| Compound | Space group | Method | Result |
|---|---|---|---|
| Rb5CrCl8 | Cmmm | r2SCAN+U+rVV10 | spontaneous magnetization 0.067 T |
| CaEu2Cu2O6 | C2/c, No. 15 | r2SCAN+U | spontaneous magnetization 1.19 T; spin polarization at the Fermi level 100 % |